Calculated properties

gas-phase dissociative electron attachment e⁻ + NbF5(SMe2) → NbF4(SMe2)⁻ (as loosely held pieces) + F; PBE0-D3(BJ)//ωB97X-D3(BJ) (remark: not checked against measurements); reaction threshold energy from thermochemistry at 0 K: 4.38 eV
the gas-phase dissociative ionization e⁻ + Y(NMe2)2(OH) → Y(NMe2)(OH)⁺ + NMe2 + 2 e⁻; B2GP-PLYP-D3(BJ)//ωB97X-D3(BJ) (remark: not checked against measurements); reaction threshold energy from thermochemistry at 0 K: 8.89 eV
gas-phase ion-pair formation e⁻ + AsCl2(OiPr) → AsCl2⁻ + OiPr⁺ (rearranged) + e⁻; ωB97M-V//ωB97X-D3(BJ) (remark: not checked against measurements; a ground state's spin is unsure); reaction threshold energy from thermochemistry at 0 K: 7.04 eV
ionizing electron–NbF<sub>4</sub>(NCO) collision in the gas phase that yields the NbF<sub>4</sub> cation, a neutral NCO fragment and 2 free electrons; CCSD(T)//ωB97X-D3(BJ) (remark: not checked against measurements); reaction threshold energy from thermochemistry at 0 K: 12.07 eV